Calculations on CrLiO3V (space group No. 12) with PBE+U yield a calculated bandgap energy of 1.4 eV.
Calculations on Fe2SbO6 (space group P42nm) with r2SCAN yield a calculated bandgap energy of 0.8 eV.